Zr2Pd2AlBi (I-42d, No. 122) was studied in r2SCAN, where its bulk modulus equals 120 GPa.
KC6OF5·2H2O (C2/c, No. 15) was studied in r²SCAN+rVV10, where its electron mass (at 10° from a) equals 0.63 m_e, its electron mass (at 10° from the normal to the ab plane) equals 0.76 m_e and its electron mass (along b) equals 0.90 m_e.